formula  symmetry  case  functional  result
Co2Ir3Ti3  No. 189  -  r2SCAN+SOC  density of electronic states g(E) within roughly 0.2 eV on either side of the Fermi level 0.894 states/eV per atom
Al2AsIn2N3  No. 115  -  mTASK  density of electronic states g(E) within roughly 0.2 eV on either side of the Fermi level 0.225 states/eV per atom
B33 NiTi  -  biaxially strained by -1% in the (001) plane  DFT-r2SCAN  density of electronic states g(E) within roughly 0.2 eV on either side of the Fermi level 0.490 states/eV per atom; average vF 2.602 10⁵ m/s; energy difference ΔE with respect to the unstrained lattice 1.487 meV/atom; mean in-plane stress σ∥ (positive = tensile) -1.986 GPa
Ga3SbN3As  P3m1  on the lattice of Ga3AlN3As  DFT-PBEsol  density of electronic states g(E) within roughly 0.2 eV on either side of the Fermi level 0.230 states/eV per atom